DFT results

crystal	case	method	remark	mean energy of the minority-spin V d level in the conduction band (above the valence band edge) [eV]	bottom of the minority-spin V d level in the conduction band (above the valence band edge) [eV]	top of the minority-spin V d level in the conduction band (above the valence band edge) [eV]	filling of the minority-spin V d level in the conduction band [%]	share on V of the minority-spin V d level in the conduction band [%]
bulk SiGe (F-43m) in which V substitutes for 6.25% of the Ge (N_V = 1.5×10²¹ cm⁻³)	non-SOC calculation, ordered alloy host at its undoped r2SCAN lattice constants, periodic neutral impurity array	HSE06 on r2SCAN geometries	not checked against measurements; its carriers are neither clearly free nor bound; the valence band edge is ill-defined	2.21	2.05	2.28	0.0	38
3C-SiC (space group F-43m) doped with 3.0×10²¹ cm⁻³ V occupying 6.25% of the Si sites	regular array of uncharged dopant atoms, r2SCAN-optimized cell of the undoped host, site point group -42m, spin-orbit effects omitted	HSE06 on r2SCAN geometries	not checked against measurements; another form is close in energy, and other methods may prefer it	4.21	3.20	5.42	0.0	61